Computed values

BaPd3Ga4 [P4/mmm] by HSE03 → density of states within about 0.4 eV of the Fermi energy 0.390 states/eV per atom, Hill-averaged shear modulus GH 16.17 GPa, VRH Young's modulus 45.01 GPa, c11 120.6 GPa, c12 39.35 GPa, c13 52.28 GPa
δ-Al₃Ni₂ [P3̄m1, No. 164] by HSE12 → density of states within about 0.4 eV of the Fermi energy 0.198 states/eV per atom